CHOH on N(CH3)2-precovered Mo(110) (4.5 N(CH3)2/nm²) (simulation cell of 1.12 nm² in the surface plane) was studied in r²SCAN+rVV10//rev-vdW-DF2 (remark: the same calculation in rev-vdW-DF2 missed its lab check on clean surfaces), where its reaction energy to form it from the gases CH4, H2O and H2 equals 1.30 eV.
Within r²SCAN on r²SCAN+rVV10 geometries, a C atom (bonded to H, 2 C and Hf; C-C 1.43 to 1.46 Å, C-Hf 2.38 Å) of intact adsorbed Hf(MeCp)2Me(OMe) on Ru(0001) (clean surface) (adsorption density 0.63 nm⁻²) (remark: partly dissociated, with a bond stretched by over 18%; at best metastable, as a reacted form is lower) is found to have an atoms-in-molecules (AIM) charge on C in the ground state of -0.34 e, a C Bader charge (core-hole state, incl. hole charge) of -1.31 e and a gain in QTAIM electron population of the adsorbate due to the core hole (exaggerates the charge transfer) of 0.71.
An O atom (bonded to 2 In and 1 Ga; 3.43 Å from the defect) at interstitial H (charge -1; as a hydroxyl; nearest metals In at 2.5 Å, In at 2.6 Å, In at 2.7 Å, In at 2.7 Å and In at 3.0 Å) in a-InGaZnO (In:Ga:Zn = 10:1:1) was studied in HSE06 on r²SCAN geometries (remark: such values missed their lab check; a learned potential made the glass; it may ionize in a larger cell; metals trap two of the electrons, and in HSE06 such forms are almost never as stable as charge +1; includes a lasting rearrangement of the glass), where its NQCC C_Q for ¹⁷O equals -5.26 MHz.
Within DD-PBE0 on HSE06 geometries, Hf on La's site next to N on O's site in hexagonal La2O3 (space group P-3m1) (charge +1, spin 1/2, on the O site with 6 La at a mean 2.73 Å, about C1 symmetry, nucleus: La with 6 O at 2.35 to 2.75 Å and 1 N at 2.82 Å, 2.82 Å from the atom with the most spin) (remark: this charge is never the stable one) is found to have a spin density integrated over the atom's Voronoi cell of 0.013 electrons.
The reaction Si(SiH3)4(g) + H* → Si(SiH3)3* + SiH4(g) (exchange with a surface group; the two bonds swap partners) at a surface Ge atom on Ge(111)-H surface (1.25 nm² slab cell) was studied in HSE06-D3(BJ)//r²SCAN+rVV10 (remark: not checked against measurements), where its energy of the separated products relative to the separated reactants equals -0.82 eV.
Within G0W0@ωB97X-D3(BJ)//ωB97X-D3(BJ), gaseous C6H5I (name: iodobenzene) (remark: not checked against measurements) is found to have a binding energy of occupied level 14, counted from the highest, with levels of like energy grouped of 20.1 eV, a binding energy of occupied level 15, counted from the highest, with levels of like energy grouped of 21.3 eV, a binding energy of occupied level 16, counted from the highest, with levels of like energy grouped of 24.0 eV, a binding energy of occupied level 17, counted from the highest, with levels of like energy grouped of 24.1 eV and a binding energy of occupied level 18, counted from the highest, with levels of like energy grouped of 26.9 eV.
Within RPBE//rev-vdW-DF2, atomic Al adsorbed on Al/Sc-terminated Al3Sc(111) precovered with 15.3 Al per nm² (simulation cell of 2.03 nm² in the surface plane) (remark: the same calculation in rev-vdW-DF2 missed its lab check on clean surfaces; an adsorbed state may be short-lived; the clean surface's cell may differ in width) is found to have an adsorption energy relative to that on the clean surface (positive = destabilized) of 0.44 eV.
an M-phase (P21/c) Hf0.5Zr0.5O2 (011) film with 8 layers of metal ions and vacuum on both sides (Hf/Zr alternating plane by plane, coverage of 3 added O (as peroxide) per 38 Å² on each face) was studied in r²SCAN on r²SCAN+rVV10 geometries (remark: not checked against measurements), where its surface energy γ (mean of both faces, relative to the crystal and free O2 at 0 K) equals 2.38 J/m², its E − E_ref (ref.: bulk monoclinic P21/c with isolated O2 at 0 K) equals 697.0 meV per cation, its peroxide formation energy per added O, referenced to the clean slab and O2 (negative = exothermic) equals 0.555 eV and its absolute vacuum-level difference between the two surfaces equals 0.80 eV.
one S atom on free-standing monolayer h-BN, four-atom hole around one N (that N and its three neighbours removed) was studied in RPBE-D3(0) on r²SCAN+rVV10 geometries (remark: r2SCAN+rVV10 missed the one such barrier measured; bonds of the sheet break open; the top is no saddle, but the path's highest minimum; partly strain, at r2SCAN+rVV10's lattice constant), where its ΔE from the free atom to the saddle point for through-sheet diffusion equals -5.18 eV and its penetration TS energy referenced to an adatom on the defect-free sheet equals -4.45 eV.
Within LAK with a full core hole on r²SCAN geometries, an O atom (neighbours Zn at 1.87 Å (which has 4 O), Zn at 1.97 Å (4 O), Zn at 2.03 Å (4 O), In at 2.23 Å (5 O); 3.72 Å from the defect) at an O vacancy (charge +2; the missing O was bonded to 1 In and 3 Zn; nearest metals Zn at 2.0 Å, Zn at 2.0 Å, In at 2.4 Å, Zn at 2.5 Å and Zn at 2.9 Å) in a-InGaZnO (In:Ga:Zn = 1:3:6) (1 eV smearing, energy calibration from the experimental ZnO peak position) (remark: such values missed their lab check; a learned potential made the glass) is found to have an O K-edge absorption threshold (taken at a cross-section of 0.25 Mb) of 531.72 eV, a centroid energy of the O K-edge absorption spectrum between 528 and 548 eV of 538.61 eV, a photon energy of the 1st of 4 absorption maxima at the oxygen K edge of 533.8 eV, an O K-edge photoabsorption peak location (no. 2 of 4) of 535.8 eV, a hν at O K-edge XAS peak 3 of 4 of 537.7 eV and an O K-edge XANES peak energy (peak 4 of 4) of 543.1 eV.
Within r²SCAN+rVV10, zinc- and germanium-codoped wurtzite AlN, with 8.33% and 8.33% of cation sites occupied, respectively (zero pressure, one Al40Zn4Ge4N48 SQS) is found to have a u_avg (wurtzite internal parameter) of 0.3805.
Al on B's site next to C on B's site in h-BN (space group P63/mmc) (at the measured lattice, charge 0, spin 1/2, about C1 symmetry, nucleus: N with 1 C at 1.43 Å and 2 B at 1.45 to 1.49 Å, 1.43 Å from the atom with the most spin) was studied in HSE06, where its isotropic hyperfine parameter A_iso of ¹⁴N equals -4.67 MHz, its ¹⁴N anisotropic hyperfine constant b (A∥ = a + 2b) equals 1.02 MHz, its ¹⁴N NQCC equals 2.43 MHz, its EFG asymmetry (Vxx − Vyy)/Vzz equals 0.29, its spin density integrated over the atom's Voronoi cell equals 0.021 electrons and its PAW-sphere s spin population of the atom equals -0.002 electrons.
Within r²SCAN+rVV10, V/W(110) (single adatom) (remark: functionals disagree on its spin) is found to have a minimum adatom–W distance in the ground-state adsorption geometry of 2.50 angstrom, a perpendicular height over the clean surface's highest atom, in the most favorable site of 1.91 angstrom, a net atomic charge from Bader analysis at the most stable site of 0.47 e and an absolute Hirshfeld spin moment of the adatom at its most stable site of 2.20 μB.
Ru on Cd's site in zinc-blende CdTe (space group F-43m) was studied in r²SCAN+rVV10 (remark: the spin is unsure), where its μ_Ru in the PAW sphere at defect charge state q = -1 equals 2.17 μB.
Within transition-state theory on RPBE with r²SCAN+rVV10's prefactor, V/Ir(100) (single adatom) (remark: the same calculation in r2SCAN+rVV10 missed its lab check on barriers; the prefactor is assumed, and may be tenfold off) is found to have an atomic exchange rate per path, adatom with surface atom, at 25 °C of 4.9e-06 s⁻¹, an atomic exchange rate per path, adatom with surface atom, at 100 °C of 0.021 s⁻¹, an atomic exchange rate per path, adatom with surface atom, at 250 °C of 290 s⁻¹ and an atomic exchange rate per path, adatom with surface atom, at 400 °C of 56000 s⁻¹.
Within LDA on PBEsol geometries, Zr randomly substituted for Si in zirconium disilicide (ZrSi2) (space group Cmcm, orthorhombic) (Si-site fraction 18%, overall site fraction 11.8/100) (remark: the lattice partly rebuilt itself on relaxing; a cell changed shape, which a film might not allow) is found to have a g(EF), electronic density of states per atom at the Fermi level of 0.46 states/(eV atom).